Computed values

* hydroxylated α-Al2O3(1-102), with 4.1 terminal OH and 4.1 bridging OH per nm², after replacing 5.8 OH per nm² by Cl, removal of one surface atom as AlCl3(g), in-plane supercell area: 1.22 nm2: RPBE//r²SCAN+rVV10 (remark: not checked against measurements; a rebuilt layer, which a real surface needn't reach; an upper bound; the starting surface has a lower form) removal energy (at the easiest site found, with any ligands taken from the surface) 1.80 eV
* initially clean (10$\bar{1}$0) surface of GaN after 2.0 N per nm² have each been replaced by 3 F, removal of one surface atom as GaF3(g), in-plane supercell area: 0.99 nm2: RPBE//r²SCAN+rVV10 (remark: not checked against measurements; an upper bound) removal energy (at the easiest site found, with any ligands taken from the surface) 3.08 eV
* dimerized Si$_{0.5}$Ge$_{0.5}$(100) (2×1) with one Cl at each end of every dimer, after O adsorption at an areal density of 6.5 atoms per nm², removal of one surface atom as SiCl2(g), in-plane supercell area: 1.23 nm2: r²SCAN+rVV10 (remark: not checked against measurements; a rebuilt layer, which a real surface needn't reach; an upper bound; one random arrangement of the alloy) removal energy (at the easiest site found, with any ligands taken from the surface) 3.56 eV
* (10$\bar{1}$0)-oriented β-Si$_3$N$_4$ with HBr adsorbed on its bare surface to an areal density of 3.0 nm⁻², removal of one surface atom as NH3(g), in-plane supercell area: 1.32 nm2: HSE06//r²SCAN+rVV10 (remark: not checked against measurements; a rebuilt layer, which a real surface needn't reach; an upper bound) removal energy (at the easiest site found, with any ligands taken from the surface) 9.88 eV
* initially bare monoclinic WO$_3$ (001) surface at a HCl coverage of 2.8 nm⁻², removal of one surface atom as H2O(g), in-plane supercell area: 1.08 nm2: rev-vdW-DF2//r²SCAN+rVV10 (remark: not checked against measurements; an upper bound) removal energy (at the easiest site found, with any ligands taken from the surface) 1.10 eV
* initially bare Ge(100), with buckled dimers (p(2×2)), after adsorbing 12.5 I per nm², removal of one surface atom as GeI(g), 1.28 nm² cell: rev-vdW-DF2//r²SCAN+rVV10 (remark: not checked against measurements; a lower structure may exist; a rebuilt layer, which a real surface needn't reach; an upper bound; may include the layer's own relaxation) removal energy (at the easiest site found, with any ligands taken from the surface) 2.45 eV
* initially clean GaAs(110) after adsorption of 13.3 O atoms per nm², removal of one surface atom as GaO(g), in-plane supercell area: 1.35 nm2: RPBE//r²SCAN+rVV10 (remark: not checked against measurements; a rebuilt layer, which a real surface needn't reach; an upper bound) removal energy (at the easiest site found, with any ligands taken from the surface) 4.06 eV
* Si(111):F (one F atop each top-layer Si atom) at an added F coverage of 10.4 per nm², removal of one surface atom as SiF2(g), in-plane supercell area: 1.15 nm2: r²SCAN+rVV10 (remark: not checked against measurements; a rebuilt layer, which a real surface needn't reach; an upper bound) removal energy (at the easiest site found, with any ligands taken from the surface) 1.96 eV